DFT results

When the Se vacancy at the Zn-core 30° Shockley partial in ZnSe (zinc selenide) [F-43m] (Burgers vector 1/6⟨112⟩, line along ⟨110⟩, glide plane (111), core structure: glide set, unreconstructed, one defect per 16.0 Å of line) is calculated with dielectric-dependent r²SCAN hybrid on r²SCAN geometries (remark: the same calculation in r2SCAN missed its lab check in Si), the Eb to the dislocation (Eb > 0 attractive), EF at midgap, q_core = 0, q_bulk = +2 is 0.44 eV. We ran HSE06 on K on Al's site in GaAl3P4 [P-43m] (an ordered alloy) (remark: a charge may not be stable) and found that its (+3/+1) level relative to the valence band maximum is 0.03 eV and its (+3/+1) level's depth below the conduction band minimum is 2.28 eV. We ran PBEsol at r²SCAN's lattice on the hydrogen-oxygen pair (H(i)–O(i)) in HfO2 (hafnium oxide) [Pca21] (charge -1, at a 3-fold site of O, C1 symmetry, local vibrational mode: the 2nd highest of 3, a bend or wag of H across its bond to O) and found that its ν_harm is 1114 cm^-1. When an O atom (bonded to 2 In, 1 Ga and 1 Zn; 3.06 Å from the defect) at an O vacancy holding one H (charge -1; as H on metal; the missing O was bonded to 1 In, 2 Ga and 1 Zn; nearest metals Ga at 1.8 Å, Ga at 2.2 Å, In at 2.5 Å, Ga at 3.0 Å and Zn at 3.2 Å) in amorphous indium gallium zinc oxide with an atomic ratio of In:Ga:Zn = 3:2:1 is calculated with r2SCAN (remark: not checked against measurements; a learned potential made the glass; it may ionize in a larger cell; metals trap two of the electrons, and in HSE06 such forms are almost never as stable as charge +1; includes a lasting rearrangement of the glass; without the cell's charged background, about 0.2 eV higher per unit of positive charge; with the core hole its sign may differ), the O 1s XPS binding energy shift (initial-state approximation) referenced to the mean of all O sites in the defect-free film is 0.13 eV and the initial-state O 1s core-level shift (CLS) from the same atom's binding energy in the pristine structure is -0.28 eV. When the band of the symmetric Si-O stretch of O bonded to Ga and Si (mixed with the Ga-O stretch of O bonded to Ga and Si; one mode per cell) at the reacting site after the step O-H* + O-SiH2(NHtBu)* → (O)2SiH2* + tBuNH2 (earlier: SiH2(NHtBu)2 binds at O-H and loses NHtBu as tBuNH2) on a-InGaZnO4 surface at a coverage of 6.9 OH/nm² (lateral cell size 1.2 nm²) is calculated with r²SCAN+rVV10 (remark: one small patch, and a learned potential made the glass; the product may have lower forms), the average interatomic distance in the bonds that stretch is 1.628 Å, the bond-parallel Cartesian force constant k∥ between the two bonded atoms is 26.5 eV/Å² and the participation of the named motion in the band is 57 %. When barium on the molybdenum site (Ba(Mo)) in 2H-MoTe2 [P63/mmc] is calculated with HSE06 (remark: this charge state isn't settled), the nearest-neighbour Ba–Te distance, charge state 0 is 3.10 Å, the off-centre displacement of the Ba atom at charge 0 is 0.11 Å, the nearest-neighbour Ba–Te distance, charge state -1 is 3.08 Å, the off-centre displacement of the Ba atom at charge -1 is 0.10 Å, the nearest-neighbour Ba–Te distance, charge state -2 is 3.08 Å and the off-centre displacement of the Ba atom at charge -2 is 0.06 Å. We ran rev-vdW-DF2 on solid Ba(C14H23)2(thf) (C14H23 has SMILES CC(C)c1cc(C(C)C)c(C(C)C)[cH-]1) (hypothetical C2/c molecular crystal with 2 formula units in the primitive cell, packing taken from the Sr analog) (remark: this method missed its lab check on differences between like compounds) and found that its Δ_subE_ZPE is -5.2 kJ mol⁻¹. We ran DD-PBE0 on HSE06 geometries on magnesium on the germanium site (Mg(Ge)) in quartz-type GeO2 (defect charge +1, electron spin 3/2, point symmetry ~C2) (remark: a lower, rearranged state exists; the ground state is unsure) and found that its integrated spin density summed over all Ge sites is -0.04 electrons, its integrated spin density summed over all Mg sites is -0.01 electrons and its integrated spin density summed over all O sites is 3.06 electrons. We ran PBE0-D3(BJ) on r²SCAN+rVV10 geometries on one He atom in amorphous-phase As2Se3 (at the minimum-energy site of one simulation cell, centre 3.2 Å from the closest atom of the guest-free glass, closest contact He···As = 3.24 Å) (remark: not checked against measurements; a learned potential made the glass) and found that its ΔE_sol (free gas → dissolved state, negative if exothermic) is -0.03 eV. When surface-bound N2 on aluminum-terminated NiAl(100) is calculated with detailed balance with unit sticking on rev-vdW-DF2 (remark: this method missed its lab check on binding energies), the log10 of the thermal desorption rate constant k_des in s⁻¹ at 200 °C is 6.3, the log10 of the thermal desorption rate constant k_des in s⁻¹ at 300 °C is 8.1 and the log10 of the thermal desorption rate constant k_des in s⁻¹ at 400 °C is 9.3. We ran PBEsol + Landauer transport on Ag at the Σ3 (111)[1-10] symmetric tilt grain boundary (coherent twin) in fcc Rh (substituting for Rh, 5.33 solute atoms per nm²) (remark: the same calculation in r2SCAN missed its lab check on pure metals' clean boundaries; may not be converged) and found that its segregation-induced change in GB specific resistance is 0.232 fΩ m², its resistance–area product (RA) is 0.310 fΩ m², its mean electron reflection probability is 40.6 % and its Landauer G/A is 1.310 ×10¹⁵ S/m². We ran r2SCAN on an O atom (bonded to 2 In, 1 Ga and 1 Zn; 3.33 Å from the defect) at an O vacancy holding two H (charge +2; as one H on metal and a hydroxyl; the missing O was bonded to 3 In and 1 Ga; nearest metals Ga at 1.8 Å, In at 2.2 Å, In at 2.5 Å, In at 2.8 Å and In at 3.6 Å) in amorphous In-Ga-Zn oxide (In:Ga:Zn = 10:1:1) (remark: such values missed their lab check; a learned potential made the glass; includes a lasting rearrangement of the glass) and found that its ¹⁷O quadrupolar coupling constant C_Q is 2.04 MHz and its quadrupolar asymmetry parameter ηQ is 0.75. We ran PBEsol on HSE06 geometries on the magnesium-magnesium pair (Mg(B)–Mg(B)) in h-BN (at the measured lattice, charge -1, spin 1/2, about C1 symmetry, nucleus: N with 2 B at 1.40 to 1.41 Å and 1 Mg at 1.97 Å, 2.66 Å from the atom with the most spin) (remark: this charge is never the stable one) and found that its isotropic ¹⁴N hfcc is 18.7 MHz, its ¹⁴N anisotropic hyperfine constant b (A∥ = a + 2b) is 5.90 MHz, its quadrupolar coupling constant CQ for nitrogen-14 is -2.04 MHz and its N↑ − N↓ in the atom's Voronoi cell is 0.112 electrons. When the lanthanum-silicon pair (La(Hf)–Si(Hf)) in zircon-type HfSiO4 (lowest-energy configuration for each charge state) is calculated with HSE06 (remark: the supercell may bias an open shell's anisotropy; not checked against measurements), the ∂E^f/∂ε_biax, (001) plane, tensile ε > 0, q = -2, EF = VBM is -435 meV/%, the minimum ∂E_form/∂ε over orientations, uniaxial tension along [100] with lateral relaxation, charge state -2, Fermi level at Ev is -208 meV/% and the upper limit over orientations of the formation energy vs. tensile strain slope, uniaxial stress along [100], charge -2, Fermi energy at the valence band edge is -206 meV/%. We ran r2SCAN on BeSe (beryllium selenide) [F-43m] (sheared along [1-10] on (111), cell otherwise free to relax) and found that its energy increase ΔE relative to the unsheared crystal at 38.5% shear strain is 291.9 meV atom⁻¹ and its energy increase ΔE relative to the unsheared crystal at 39.4% shear strain is 301.7 meV atom⁻¹. When interstitial chlorine (Cl(i)) diffusion in Ti2CN [I41/amd] (stable site: Cl in place of C, C pushed out, slowest path inside the (001) plane) is calculated with RPBE + harmonic transition-state theory on rescaled r²SCAN geometries and vibrations (remark: not checked against measurements; the lowest interstitial has a host atom off its site, which may take a high barrier to reach; in the undisturbed crystal it would dissolve less, bind to vacancies much more strongly and perhaps move faster; the small cell strains the interstitial, raising its energy; the small cell strains the saddle, raising its energy; a lower path may have been missed; most of the impurity would be trapped at vacancies, so a measured diffusivity would be lower; reaching this path from the most stable site may cost more), the common logarithm of the diffusion constant in m² s⁻¹ at 100 °C is -63.6, the common logarithm of the diffusion constant in m² s⁻¹ at 400 °C is -38.6, the common logarithm of the diffusion constant in m² s⁻¹ at 800 °C is -27.1, the Arrhenius activation energy Ea of diffusion at 400 °C is 4.15 eV and the log₁₀[D₀/(m² s⁻¹)] at 400 °C is -7.6.